Pt2PdNiSi4 [Pm] by DFT-LDA => average DOS within approximately ±0.2 eV of the Fermi level 0.299 states/eV per atom
tetragonal WSi2 [I4/mmm], -2.25% biaxial strain in the (100) plane, other dimensions held by DFT (PBE) => average DOS within approximately ±0.2 eV of the Fermi level 0.087 states/eV per atom, total energy per atom referenced to zero strain 26.36 meV per atom, mean in-plane stress σ∥ (positive = tensile) -14.37 GPa
Fe4N (tetrairon nitride) [Pm-3m] by DFT (PBE) => average DOS within approximately ±0.2 eV of the Fermi level 1.065 states/eV per atom, spin polarisation in the vicinity of the Fermi level -42.56 %, largest on-site spin moment 2.913 Bohr magnetons; vs experiment: ordered moment = 2 μB (for Fe, face-centre site next to N, approximate)
HfRh3 [Pm-3m] by DFT (PBE) => average DOS within approximately ±0.2 eV of the Fermi level 0.923 states/eV per atom, mean magnitude of the group velocity on the Fermi surface 4.142 10⁵ m/s